First-principles data

1. SiCl$_2$CH$_3$ adspecies on the Si termination of Mo$_3$Si(110): rev-vdW-DF2 (remark: this method missed its lab check) E$_f$ (vs. CH$_4$(g), SiH$_4$(g), HCl(g), H$_2$(g)) -2.68 eV
2. HCO adsorbed on Mo(110) precovered with 10.7 F per nm², 1.12 nm² cell: rev-vdW-DF2 (remark: this method missed its lab check on clean surfaces; the layer rearranges into a higher form than its reference, and a lower one may exist; the layer has a lower arrangement that the search missed) formation energy referenced to gas-phase CH$_4$, H$_2$O and H$_2$ 0.36 eV, weakening of adsorption relative to the clean surface (positive if weaker) 0.17 eV
3. one N atom replacing one O atom in amorphous In-Ga-Zn oxide (In:Ga:Zn atomic ratio 1:4:1), O site, originally CN = 3 with r(O–Ga) = 1.81, 1.93, 1.94 Å, E$_C$ − E$_F$ = 0, w.r.t. ½N$_2$ and ½O$_2$: r2SCAN meta-GGA (remark: a learned potential made the glass; not checked against measurements, and a related check on crystals missed; one site in one model; includes a lasting rearrangement of the glass) formation energy in charge state -1 3.30 eV
4. Rh(111) with adsorbed Rh(CH$_3$)(CO)$_2$: r2SCAN+rVV10//rev-vdW-DF2 (remark: the same calculation in rev-vdW-DF2 missed its lab check; the slab's lower magnetic state isn't used) E$_f$ (vs. Rh(s), CH$_4$(g), H$_2$O(g), H$_2$(g)) 3.14 eV